We ran r²SCAN on hexagonal Mg₃Rh₂CuIn₃ (P6̄2m) and found that its ⟨V_Bader⟩(Mg) is 6.1 Å^3, its ⟨V_Bader⟩(Rh) is 27.4 Å^3, its ⟨V_Bader⟩(Cu) is 18.0 Å^3 and its ⟨V_Bader⟩(In) is 22.9 Å^3. We ran r²SCAN on monoclinic CaZnSiO₄·H₂O (Cc) and found that its single-crystal elastic constant C44 is 52.6 GPa, its single-crystal elastic constant C55 is 38.0 GPa, its single-crystal elastic constant C66 is 57.5 GPa, its single-crystal elastic constant C15 is 4.0 GPa, its single-crystal elastic constant C25 is 1.0 GPa and its single-crystal elastic constant C35 is -8.2 GPa. We ran r²SCAN on tetragonal LaZrGe (I4/mmm) and found that its Zr–Ge nearest-neighbor distance is 2.93 Å and its La–Ge nearest-neighbor distance is 3.20 Å. When the 57Fe Mössbauer spectrum of FeC6N6H4 (P21/c) is calculated with r2SCAN+rVV10, the isomer shift (IS) at the Fe site relative to α-Fe is -0.25 mm/s, the ΔE_Q(Fe) is 0.22 mm/s, the Fe-site V_zz is 1.15 ×10²¹ V/m² and the η of the EFG at Fe is 0.99. When monoclinic Sr₂RhAu (P2₁/m) is calculated with r²SCAN, the mean interband ε″ (800–2500 nm) is 26. We ran r²SCAN on La2RhIrGe2 (Pmc21) and found that its modulus of rigidity (G) is 34.4 GPa, its E is 93.2 GPa, its Poisson's ratio is 0.35, its ρ is 9.57 g/cc, its incompressibility K is 106 GPa and its A^U is 0.44. When LaMn3Ti4O12 (Im-3) is calculated with r2SCAN+U, the bulk modulus B is 208 GPa. When HfMnGa2 (P4/mmm) is calculated with r²SCAN, the optical absorption per unit volume of a small spherical particle in water between 400 and 700 nm is 14 μm²/μm³ and the optical absorption per unit volume of a small spherical particle in water between 700 and 1350 nm is 4.9 μm²/μm³.